DFT results

Q: What does DFT-r2SCAN give for the AgIr₄Sc₅ (1 0 0) surface in P4/mmm (terminated by Ag (out of Ir₄Ag) over 5 Sc)?
A: The workfunction is 3.79 eV.

Task: estimate the DFT-r2SCAN result for the Ga₂Nd (101̄0) surface in P6/mmm (terminated by Ga over Nd).
Answer: workfunction 4.73 eV

Q: What does DFT-r2SCAN give for the (100) surface of rock-salt LuSe in Fm-3m (ending in LuSe over LuSe)?
A: The workfunction is 2.92 eV.

Task: estimate the DFT-r2SCAN result for the Ag₂SnSr₂ (1 1 0) surface in C2/c (terminated by Ag over Sr).
Answer: workfunction 3.32 eV